First-principles data

1. N2SSnY4 (P-6m2), Se(S) center, 1 in 4: r2SCAN substitution energy 0.7 eV
2. Al4Au3Ca2Mg (C222), Pb(Al) center (site 1 of 3), 1 in 12: vdW-DF-cx (remark: doubtful: it includes the strain energy of another functional's geometry) substitution energy 1.2 eV
3. ordered Sr0.125Ca0.875 (Fm-3m), Zr(Sr) center, 1 in 4: r²SCAN+SOC substitution energy 1.7 eV
4. As7Ga6In (Cm), Te(As) center (site 5 of 7), 1 in 21: HSE06 (remark: doubtful: it includes the strain energy of another functional's geometry) substitution energy 1.2 eV
5. Bi4Cu3La3 (I-43d), Sb(Bi) center, 1 in 16: LDA (remark: doubtful: it includes the strain energy of another functional's geometry) substitution energy -0.4 eV
6. MgRhY (P31m), Zr(Y) center, 1 in 9: r²SCAN+D3(BJ)-ATM+SOC (remark: doubtful: it includes the strain energy of another functional's geometry) substitution energy 0.5 eV
7. GaRh9W2 (P4/mmm), Zr(W) center, 1 in 8: PET-MAD-S 1.6 (machine-learned potential) substitution energy -2.1 eV
8. Hg3MgTe6Zn2 (P3m1), Al(Hg) center (site 1 of 3), 1 in 9: PET-OMAD-S+D3(BJ) (machine-learned potential) substitution energy -0.5 eV